Crystal, Space group, System, Method, Remark, Result, observed
In, Im-3m, -, PBE, -, electronic DOS in a window of about ±0.2 eV centered on the Fermi energy 0.477 states/eV per atom; mean Fermi speed 14.44 10⁵ m/s; C11 33.92 GPa; C12 34.73 GPa; C44 9.91 GPa, -
B3CeGa3, R3m, -, r²SCAN, -, electronic DOS in a window of about ±0.2 eV centered on the Fermi energy 0.707 states/eV per atom; spin polarization ratio near the Fermi energy 78.73 %; maximum local spin moment 1.208 μ_B, -
rock-salt SiC, Fm-3m, -, PBE, -, electronic DOS in a window of about ±0.2 eV centered on the Fermi energy 0.151 states/eV per atom; mean Fermi speed 4.964 10⁵ m/s; relative energy vs. the P63mc polymorph 736.1 meV/atom, -
CuGaS2, P3m1, biaxially strained by -4.5% in the (0001) plane, PBE, doubtful, electronic DOS in a window of about ±0.2 eV centered on the Fermi energy 0.094 states/eV per atom; energy relative to the unstrained structure 36.28 meV/atom, -
NaZnP, P63mc, on the lattice of NaSnP, PBE+D3(BJ), -, electronic DOS in a window of about ±0.2 eV centered on the Fermi energy 0.134 states/eV per atom, -
β-Ti, -, -, LAK, -, electronic DOS in a window of about ±0.2 eV centered on the Fermi energy 1.038 states/eV per atom; mean Fermi speed 3.481 10⁵ m/s; spin polarization ratio near the Fermi energy 11.70 %; C11 122.1 GPa; C12 80.23 GPa; C44 -16.24 GPa, -
Ni, Im-3m, -, PBE, -, electronic DOS in a window of about ±0.2 eV centered on the Fermi energy 1.612 states/eV per atom; mean Fermi speed 2.779 10⁵ m/s; spin polarization ratio near the Fermi energy -57.41 %; maximum local spin moment 0.545 μ_B, "Ni (fcc, Fm-3m): ordered moment = 0.6 μB (for Ni, 0 K, neutron diffraction)"
AlGaIn2Se6, R3, +1% strain applied along the [0001] axis, PBEsol, doubtful, electronic DOS in a window of about ±0.2 eV centered on the Fermi energy 0.020 states/eV per atom, -